Computed values

## omega-phase Ti(0001), 9.3 Å slab
PBEsol results
density of states within about 0.2 eV of the Fermi energy: 1.081 states/eV per atom

## PtSeTe [P3m1], sheet, 4 layers
PBE+D3(BJ) results
energy of cleavage: 0.93 J/m²

## Al₅Cu₄Ni [No. 8]
MACE-MPA-0 (machine-learned potential) results
remark: without LO-TO splitting
highest phonon wavenumber at q = 0 (without LO–TO splitting): 378 cm-1

## NbTi₅ [No. 191], neutral Nb-on-Ti antisite defect (14-fold site), Ti-rich limit, 36-atom supercell
PET-MAD-S 1.6 (machine-learned potential) results
defect formation enthalpy ΔH_f: 0.16 eV